At the r2SCAN level, the N1 Ta1 Ti1 (130) surface (space group Cmmm, no. 65) shows a surface energy γ of 2.56 J m⁻².
At the r2SCAN level, the Al13 Mn2 (011) surface (space group P-1, no. 2) shows a surface energy γ of 1.17 J m⁻².
At the r2SCAN+rVV10 level, the In2 O4 Sr1 (101) surface (space group Pnma, no. 62) shows a surface energy γ of 1.60 J m⁻².
According to r2SCAN, the Ag3 Au4 (110) surface (space group Immm, no. 71) has a surface energy γ of 0.91 J m⁻².
At the r2SCAN level, the Bi1 Li1 O4 Si1 (100) surface (space group Pna2_1, no. 33) shows a surface energy γ of 0.62 J m⁻².
At the r2SCAN level, the (211) surface of B2 FeCo (space group Pm-3m) shows a surface energy γ of 2.92 J m⁻².
At the r2SCAN+D4 level, the N1 S3 Tb3 (101) surface (space group Pnma, no. 62) shows a surface energy γ of 0.79 J m⁻².
At the r2SCAN+rVV10 level, the Ag1 As3 Sn2 (001) surface (space group Cc, no. 9) shows a surface energy γ of 0.67 J m⁻².
According to r2SCAN+rVV10, the (22-1) surface of HgZn2Se3 (space group Cc) has a surface energy γ of 0.56 J m⁻².
According to r2SCAN+rVV10, the Ge2 O7 Sc2 (011) surface (space group P2_1/m, no. 11) has a surface energy γ of 1.21 J m⁻².
According to r2SCAN+rVV10, the (10-17) surface of B2CS (space group R3m) (remark: may be polar) has a surface energy γ of 1.12 J m⁻².
At the r2SCAN level, the Cs1 Er1 Fe1 Se3 (011) surface (space group Cmcm, no. 63) shows a surface energy γ of 0.38 J m⁻².
At the r2SCAN+rVV10 level, the (101) surface of CdZnGe2As4 (space group I-4) shows a surface energy γ of 0.77 J m⁻².
According to r2SCAN+rVV10, the (310) surface of Sc2GeSe4 (space group Fd-3m) has a surface energy γ of 0.61 J m⁻².
According to r2SCAN+rVV10, the Cu1 Rb1 Te2 (112) surface (space group P4/nmm, no. 129) has a surface energy γ of 0.37 J m⁻².
According to r2SCAN, the (110) surface of Mg16Ga8SbP7N32 (space group Cm) has a surface energy γ of 1.43 J m⁻².
According to r2SCAN, the Hf1 W2 (103) surface (space group I4/mmm, no. 139) has a surface energy γ of 2.73 J m⁻².
At the r2SCAN level, the N2 W1 Y1 (0001) surface (space group P6_3/mmc, no. 194) shows a surface energy γ of 1.22 J m⁻².
According to r2SCAN, the B1 Nb2 Sn1 (10-10) surface (space group P6_3/mmc, no. 194) has a surface energy γ of 1.83 J m⁻².
According to r2SCAN+rVV10, the Al16 Pd7 Zr6 (100) surface (space group Fm-3m, no. 225) has a surface energy γ of 2.13 J m⁻².
At the r2SCAN level, the Al5 Co1 Mn1 (100) surface (space group P4/mmm, no. 123) shows a surface energy γ of 1.54 J m⁻².
At the r2SCAN level, the (102) surface of Ba3Pt2Zn (space group Pnma) shows a surface energy γ of 0.46 J m⁻².
At the r2SCAN level, the N1 Pt2 Zr4 (311) surface (space group Fd-3m, no. 227) shows a surface energy γ of 2.14 J m⁻².
According to r2SCAN+rVV10, the Ba1 Cu1 Se3 Y1 (131) surface (space group Cmcm, no. 63) has a surface energy γ of 0.75 J m⁻².
At the r2SCAN level, a (021)-oriented surface of chalcocyanite (CuSO4) shows a surface energy γ of 0.50 J m⁻².
At the PBEsol level, the Ge3 Hf3 Ti2 (0001) surface (space group P6_3/mcm, no. 193) shows a surface energy γ of 2.13 J m⁻².
At the PBEsol level, the N1 Sc1 Zr3 (111) surface (space group Pm-3m, no. 221) shows a surface energy γ of 1.82 J m⁻².
At the r2SCAN level, the O13 Ti10 (010) surface (space group C2/m, no. 12) shows a surface energy γ of 1.02 J m⁻².
According to r2SCAN, the Ca1 O3 Zr1 (11-20) surface (space group R3c, no. 161) has a surface energy γ of 1.37 J m⁻².
At the r2SCAN level, the orthorhombic perovskite SrNbO3 (121) surface shows a surface energy γ of 1.47 J m⁻².
At the r2SCAN level, the (11-1) surface of Na4CuTeO6 (space group P2/c) shows a surface energy γ of 0.74 J m⁻².
According to r2SCAN+rVV10, the As2 Cr1 Cu1 Se6 (001) surface (space group C2, no. 5) has a surface energy γ of 0.16 J m⁻².